Within r2SCAN+rVV10 shifted to the HSE06 gap, TcC4H6S4 in C2/m, no. 12 is found to have a refractive index at long wavelengths of 2.31, an electronic permittivity of 5.34, a refractive index at 589 nm of 2.56, a birefringence at long wavelengths of 0.703, a birefringence at 589 nm of 1.112 and an onset of direct absorption at 1 per μm of 2.61 eV.
Within r2SCAN+rVV10 shifted to the HSE06 gap, NaTlSe in Pnma, no. 62 is found to have a refractive index at long wavelengths of 2.80, an electronic permittivity of 7.86, a refractive index at 589 nm of 3.52, a birefringence at long wavelengths of 0.216, a birefringence at 589 nm of 0.299 and an onset of direct absorption at 1 per μm of 1.95 eV.
Within r2SCAN+U shifted to the HSE06 gap, SrMoF6 in P-1 is found to have a refractive index at long wavelengths of 1.64, an electronic permittivity of 2.69, a refractive index at 589 nm of 1.66, a birefringence at long wavelengths of 0.082, a birefringence at 589 nm of 0.089 and an onset of direct absorption at 1 per μm of 4.59 eV.
Within r2SCAN+rVV10 shifted to the HSE06 gap, Cs2BeCrSe4 in Fddd, no. 70 is found to have a refractive index at long wavelengths of 2.26, an electronic permittivity of 5.11, a refractive index at 589 nm of 2.25, a birefringence at long wavelengths of 0.322, a birefringence at 589 nm of 0.663 and an onset of direct absorption at 1 per μm of 1.53 eV.
Within r2SCAN shifted to the HSE06 gap, Ag2BeGeS4 in I-4, no. 82 is found to have a refractive index at long wavelengths of 2.48, an electronic permittivity of 6.15, a refractive index at 589 nm of 2.64, a birefringence at long wavelengths of 0.062, a birefringence at 589 nm of 0.059 and an onset of direct absorption at 1 per μm of 2.80 eV.
C12H8MnN2Se3Sn in P-1, no. 2 was studied in r2SCAN+rVV10 shifted to the HSE06 gap, where its refractive index at long wavelengths equals 2.05, its electronic permittivity equals 4.22, its refractive index at 589 nm equals 2.19, its birefringence at long wavelengths equals 0.350, its birefringence at 589 nm equals 0.439 and its onset of direct absorption at 1 per μm equals 2.34 eV.
K2PdTeS in Imm2 was studied in r2SCAN+rVV10 shifted to the HSE06 gap, where its refractive index at long wavelengths equals 2.47, its electronic permittivity equals 6.10, its refractive index at 589 nm equals 2.92, its birefringence at long wavelengths equals 0.845, its birefringence at 589 nm equals 1.483 and its onset of direct absorption at 1 per μm equals 2.40 eV.
KSmP4O12 in C2/c was studied in r2SCAN shifted to the HSE06 gap, where its refractive index at long wavelengths equals 1.60, its electronic permittivity equals 2.57, its refractive index at 589 nm equals 1.62, its birefringence at long wavelengths equals 0.028, its birefringence at 589 nm equals 0.029 and its Abbe number equals 79.
SrLaCuSe3 in Pnma, no. 62 was studied in r2SCAN+rVV10 shifted to the HSE06 gap, where its refractive index at long wavelengths equals 2.58, its electronic permittivity equals 6.65, its refractive index at 589 nm equals 2.84, its birefringence at long wavelengths equals 0.071, its birefringence at 589 nm equals 0.028 and its onset of direct absorption at 1 per μm equals 2.36 eV.
Within r2SCAN shifted to the HSE06 gap, LiMgVO4 in Cmcm, no. 63 is found to have a refractive index at long wavelengths of 1.94, an electronic permittivity of 3.76, a refractive index at 589 nm of 1.98, a birefringence at long wavelengths of 0.075, a birefringence at 589 nm of 0.080 and a Abbe number of 29.
Within r2SCAN+rVV10 shifted to the HSE06 gap, Rb3Ba2USe6 in C2/m, no. 12 is found to have a refractive index at long wavelengths of 2.18, an electronic permittivity of 4.74, a refractive index at 589 nm of 2.37, a birefringence at long wavelengths of 0.076, a birefringence at 589 nm of 0.114 and an onset of direct absorption at 1 per μm of 2.42 eV.
Within r2SCAN shifted to the HSE06 gap, InTa3O9 in P21/m is found to have a refractive index at long wavelengths of 2.17, an electronic permittivity of 4.70, a refractive index at 589 nm of 2.23, a birefringence at long wavelengths of 0.051, a birefringence at 589 nm of 0.062 and a Abbe number of 27.